Calculated properties

When Ba2PdH4 (space group I4/mmm) is calculated with r2SCAN, the atomic volume is 17.8 Å³ per atom.
When LuTi2Ga4 (space group I4/mmm) (+2.4% uniaxial strain along [001]) is calculated with PBEsol (remark: without LO-TO splitting), the highest-frequency Γ mode without LO–TO splitting is 292 1/cm.